When Na4NbO4 in P2/c, monoclinic is calculated with r2SCAN, the bulk elastic modulus is 51 GPa. When CuCrS2 (copper chromium disulfide) in R-3m, rhombohedral is calculated with r²SCAN+rVV10, the bulk elastic modulus is 87 GPa. We ran r2SCAN on SrCu9Au4 in I4/mcm and found that its bulk elastic modulus is 115 GPa. When Y4Cr2TaSbO14 in C2/m is calculated with r²SCAN+U, the bulk elastic modulus is 194 GPa.